* NiAs-type CrTe in P63/mmc: GGA-PBE DOS within ~0.2 eV of E<sub>F</sub> 0.719 states/eV per atom, spin polarisation in the vicinity of the Fermi level 38.87 %, maximum site-projected spin moment 3.234 Bohr magnetons [expt.: ordered moment = 2.45 μB (NiAs type, for Cr)]